CsRbLi4As2 (Pmm2), Zn substituting for Li (site 1 of 2), 1 in 16
functional: r2SCAN meta-GGA
lattice constant a: 4.441 Å
lattice constant b: 7.077 Å
lattice constant c: 6.762 Å
mean distance from the doped site to its 6 nearest neighbours: 2.588 Å
change in volume per atom: 2.153 %

Sc8TaSbS4 (Amm2)
functional: PET-MAD-S 1.6 (machine-learned potential)
volume: 20.7 Å³/atom

ZrPt6Sn (P4/mmm), Si at the Sn position, site fraction 1/4
functional: r2SCAN meta-GGA
density of states within about 0.4 eV of the Fermi level: 0.300 states/eV per atom

LaCuO3 (Ama2), Nd at the La position, site fraction 1/6
functional: MACE-MPA-0 (machine-learned potential)
substitution energy: 0.21 eV